We ran r2SCAN+rVV10 on Sr4MgSiTe2Se (space group P4/nmm) and found that its bulk modulus is 41 GPa.

When trigonal Mg3Be8Al6Ge2N16 (space group P-3m1) is calculated with r2SCAN, the total magnetic moment per atom is 0.00 μB per atom.